Simulation summary

compound & case & functional & remark & result \\
\hline
amorphous InGaZnO₄ quenched at 3 K/ps & O atom (bonded to 1 In, 1 Ga and 1 Zn; 2.94 Å from the defect) at interstitial H (charge -1; as H on metal; nearest metals Zn at 1.7 Å, Ga at 1.8 Å, Ga at 3.0 Å, Zn at 3.3 Å and Ga at 3.3 Å) & r2SCAN & such values missed their lab check; a learned potential made the glass; usually not the lowest form at this charge; includes a lasting rearrangement of the glass & ¹⁷O quadrupolar coupling constant C_Q 5.15 MHz; asymmetry ηQ of the quadrupole coupling tensor 0.43 \\
amorphous indium gallium zinc oxide with an atomic ratio of In:Ga:Zn = 1:3:6 & O atom (bonded to 1 In, 1 Ga and 2 Zn; 3.37 Å from the defect) at an O vacancy (charge +2; the missing O was bonded to 1 Ga and 3 Zn; nearest metals Zn at 2.1 Å, Ga at 2.3 Å, Zn at 2.5 Å, Zn at 2.6 Å and Zn at 3.1 Å) & r2SCAN & such values missed their lab check; a learned potential made the glass; includes a lasting rearrangement of the glass & ¹⁷O quadrupolar coupling constant C_Q -2.87 MHz; asymmetry ηQ of the quadrupole coupling tensor 0.22 \\
amorphous indium gallium zinc oxide with an atomic ratio of In:Ga:Zn = 5:1:3 & O atom (bonded to 2 In and 1 Ga; 2.87 Å from the defect) at an O vacancy holding two H (charge 0; as two H on metals; the missing O was bonded to 2 In and 1 Zn; nearest metals In at 2.1 Å, In at 2.1 Å, Zn at 2.2 Å, In at 3.2 Å and Zn at 3.2 Å) & LAK on r²SCAN geometries & such values missed their lab check; a learned potential made the glass; the sign means little, as η is near 1 & ¹⁷O quadrupolar coupling constant C_Q 3.77 MHz \\
amorphous indium gallium zinc oxide with an atomic ratio of In:Ga:Zn = 2:2:1 & O atom (bonded to 1 In, 1 Ga and 1 Zn at 1.82 to 2.24 Å), defect-free, quenched sample 1 & LAK on r²SCAN geometries & such values missed their lab check; a learned potential made the glass & ¹⁷O quadrupolar coupling constant C_Q 6.06 MHz \\
a-InGaO (In:Ga = 3:1) & O atom (bonded to 2 In and 2 Ga; to 1 In and 2 Ga without the defect; 2.63 Å from the defect) at an O vacancy holding one H (charge -1; as H on metal; the missing O was bonded to 1 In and 2 Ga; nearest metals Ga at 1.7 Å, Ga at 1.9 Å, In at 2.0 Å, In at 3.2 Å and Ga at 3.2 Å) & r2SCAN & such values missed their lab check; a learned potential made the glass; it may ionize in a larger cell; metals trap two of the electrons, and in HSE06 such forms are almost never as stable as charge +1 & ¹⁷O quadrupolar coupling constant C_Q -2.32 MHz; asymmetry ηQ of the quadrupole coupling tensor 0.22 \\
amorphous In-Ga-Zn oxide (In:Ga:Zn = 1:1:2) & O atom (bonded to 1 In and 3 Zn; 2.58 Å from the defect) at an O vacancy holding one H (charge -1; as H on metal; the missing O was bonded to 2 In and 2 Zn; nearest metals Zn at 1.6 Å, In at 1.9 Å, Zn at 2.3 Å, In at 2.8 Å and Zn at 3.5 Å) & HSE06 on r²SCAN geometries & such values missed their lab check; a learned potential made the glass; metals trap two of the electrons, and in HSE06 such forms are almost never as stable as charge +1; the sign means little, as η is near 1 & ¹⁷O quadrupolar coupling constant C_Q -1.98 MHz \\
a-GaZnO (Ga:Zn = 1:1) & O atom (bonded to 1 Ga and 2 Zn; 3.77 Å from the defect) at an O vacancy (charge 0; the missing O was bonded to 1 Ga and 3 Zn; nearest metals Ga at 1.6 Å, Zn at 1.8 Å, Zn at 2.5 Å, Zn at 2.7 Å and Ga at 3.6 Å) & r2SCAN & such values missed their lab check; a learned potential made the glass & ¹⁷O quadrupolar coupling constant C_Q 5.19 MHz; asymmetry ηQ of the quadrupole coupling tensor 0.42 \\
amorphous indium gallium zinc oxide with an atomic ratio of In:Ga:Zn = 4:1:1 & O atom (bonded to 3 In and 1 Ga at 1.95 to 2.31 Å), defect-free, quenched sample 2 & LAK on r²SCAN geometries & such values missed their lab check; a learned potential made the glass & ¹⁷O quadrupolar coupling constant C_Q -1.79 MHz \\
amorphous In-Ga-Zn oxide (In:Ga:Zn = 1:2:1) & O atom (bonded to 2 Ga and 1 Zn at 1.83 to 2.02 Å), defect-free, quenched sample 2 & LAK on r²SCAN geometries & such values missed their lab check; a learned potential made the glass & ¹⁷O quadrupolar coupling constant C_Q 4.32 MHz \\
a-InZnO (In:Zn = 1:3) & O atom (bonded to 2 In and 2 Zn; 3.81 Å from the defect) at an O vacancy (charge 0; the missing O was bonded to 2 In and 2 Zn; nearest metals Zn at 1.6 Å, In at 2.0 Å, Zn at 2.2 Å, In at 2.6 Å and Zn at 2.7 Å) & LAK on r²SCAN geometries & such values missed their lab check; a learned potential made the glass; it may ionize in a larger cell & ¹⁷O quadrupolar coupling constant C_Q 1.90 MHz \\
amorphous indium gallium zinc oxide with an atomic ratio of In:Ga:Zn = 1:3:2 & O atom (bonded to 2 Ga and 1 Zn at 1.82 to 1.97 Å) (the lower in coupling of 2 such), defect-free, quenched sample 5 & r²SCAN with semicore states & such values missed their lab check; a learned potential made the glass & ¹⁷O quadrupolar coupling constant C_Q 4.14 MHz \\
amorphous indium gallium zinc oxide with an atomic ratio of In:Ga:Zn = 2:1:3 & O atom (bonded to 2 Ga and 1 Zn; 3.89 Å from the defect) at an O vacancy holding two H (charge +2; as one H on metal and a hydroxyl; the missing O was bonded to 1 In and 3 Zn; nearest metals Zn at 1.7 Å, Zn at 2.2 Å, Zn at 2.2 Å, In at 2.5 Å and Zn at 3.0 Å) & r2SCAN & such values missed their lab check; a learned potential made the glass & ¹⁷O quadrupolar coupling constant C_Q 4.76 MHz; asymmetry ηQ of the quadrupole coupling tensor 0.46 \\
glassy Ga₂O₃ & O atom (bonded to 4 Ga at 1.88 to 2.15 Å), defect-free, quenched sample 3 & r²SCAN with semicore states & such values missed their lab check; a learned potential made the glass & ¹⁷O quadrupolar coupling constant C_Q 3.10 MHz \\
amorphous indium gallium zinc oxide with an atomic ratio of In:Ga:Zn = 2:1:2 & O atom (bonded to 1 Ga and 3 Zn; 3.31 Å from the defect) at an O vacancy (charge +2; the missing O was bonded to 2 In and 1 Zn; nearest metals In at 2.1 Å, In at 2.4 Å, Zn at 2.7 Å, Ga at 3.1 Å and Zn at 3.4 Å) & r2SCAN & such values missed their lab check; a learned potential made the glass & ¹⁷O quadrupolar coupling constant C_Q -1.35 MHz; asymmetry ηQ of the quadrupole coupling tensor 0.89 \\
amorphous indium gallium zinc oxide with an atomic ratio of In:Ga:Zn = 2:1:1 & O atom (bonded to 2 In and 2 Zn; 3.00 Å from the defect) at interstitial H (charge -1; as a hydroxyl; nearest metals Zn at 2.1 Å, Zn at 2.3 Å, Ga at 2.3 Å, In at 2.7 Å and In at 3.0 Å) & r2SCAN & such values missed their lab check; a learned potential made the glass; it may ionize in a larger cell; metals trap two of the electrons, and in HSE06 such forms are almost never as stable as charge +1 & ¹⁷O quadrupolar coupling constant C_Q -2.54 MHz; asymmetry ηQ of the quadrupole coupling tensor 0.66 \\
a-InGaO (In:Ga = 1:1) & O atom (bonded to 1 In and 2 Ga; 3.60 Å from the defect) at an O vacancy holding two H (charge +2; as one H on metal and a hydroxyl; the missing O was bonded to 1 In and 2 Ga; nearest metals Ga at 1.6 Å, In at 2.1 Å, Ga at 2.7 Å, Ga at 3.0 Å and In at 3.2 Å) & HSE06 on r²SCAN geometries & such values missed their lab check; a learned potential made the glass & ¹⁷O quadrupolar coupling constant C_Q 5.49 MHz \\